With TASK, we obtain for a near-interfacial germanium vacancy in a SiO2/Si0.75Ge0.25 heterostructure ((001) orientation, Si0.75Ge0.25 strained to match Si) (2.1 angstroms inside the Si0.75Ge0.25 from interface 1, at a site with 1 Ge and 3 Si bonds) (remark: one site in one model; the defect moves or rebonds away from this site; includes a wider rearrangement of the stack; its rebonding leaves an atom further out short of a bond; the same calculation in HSE06 missed its lab check) an E_t − E_v (0/-1), Si0.75Ge0.25 of 0.15 eV. Calculations on interstitial H near the interface of pseudomorphic Si on Si0.75Ge0.25(001) (d = 2.7 Å from interface 1 into Si0.75Ge0.25, q = +1: 2 Si neighbours, q = -1: 1 Si neighbours) with r²SCAN (remark: one site in one model; a metastable level in HSE06; the same calculation in HSE06 missed its lab check) yield an E_t − E_v (+1/0), Si0.75Ge0.25 of 0.43 eV and an E_t − E_v (0/-1), Si0.75Ge0.25 of 0.31 eV.